Simulation summary

With DFT (r2SCAN), we obtain for a Ga atom (bonded to 4 O; 3.63 Å from the defect) at interstitial H (charge -1; as H on metal; nearest metals Zn at 1.7 Å, Ga at 1.7 Å, Zn at 2.7 Å, Ga at 3.2 Å and Ga at 3.2 Å) in amorphous InGaZnO4 (remark: such values missed their lab check; a learned potential made the glass; usually not the lowest form at this charge) a quadrupole coupling C_Q of ⁷¹Ga of 21.7 MHz and a field-gradient asymmetry η of 0.70.